DFT results

Compound, Space group, Theory, ΔHf [eV/atom]
La2ZnTe, Cmcm, r²SCAN+rVV10, -1.0
UAg2Rb3Cl9, C2/m, r²SCAN+U, -1.8
DyTlS2, R-3m, r²SCAN+rVV10, -1.7
Rh2B, Fdd2, DFT-r2SCAN, -0.3